Calculated properties

Crystal  Space group  Case  Method  Remark  Result
MgLaIrGe₂  I4̄m2  +3.6% uniaxial strain along [001]  r²SCAN  -  electronic DOS in a window of about ±0.2 eV centered on the Fermi energy 0.435 states/eV per atom; energy relative to the unstrained structure 10.39 meV atom⁻¹; uniaxial stress (+ tensile, − compressive) 4.564 GPa
Co₆Sn₅Al  Cmmm  on the lattice of Co6Ga5Al  PBEsol  -  electronic DOS in a window of about ±0.4 eV centered on the Fermi energy 0.764 states/eV per atom
C₂₈H₃₂CdO₉  C2  at 3 GPa  HSE06+D3(BJ)  -  calculated energy band gap 3.53 eV
Ta5Mo  Cmmm  -  LAK  -  electronic DOS in a window of about ±0.2 eV centered on the Fermi energy 1.014 states/eV per atom
Fr2PdF6  Fm-3m  -  PBEsol  -  calculated energy band gap 2.19 eV
SnSi₂  Pmna  -  PBEsol  -  electronic DOS in a window of about ±0.4 eV centered on the Fermi energy 0.139 states/eV per atom
NaLaIn₂I₆  R3  -1.5% uniaxial strain along [0001]  HSE06  -  volume 46.1 Å3/atom
Li2MgSiS4  I-4  -2% biaxial strain in the (001) plane  PBEsol  -  effective mass of electrons 0.50 m0
Au₃AsSeS₂  Cm  -  optB88-vdW  without LO-TO splitting  ω_max(Γ) 358 cm⁻¹
Cs₂CuAuCl₂Br₄  I4/mmm  -3% uniaxial strain along [100]  r²SCAN  -  effective mass of electrons 0.24 m0
Ti₅Ru₃  P4/mmm  +2.4% biaxial strain in the (100) plane  PBEsol  -  volume 15.1 Å3/atom
ScAgO₂  P6₃/mmc  on the lattice of LuAgO2  PET-MAD-S 1.6 (machine-learned potential)  -  compression modulus 78 GPa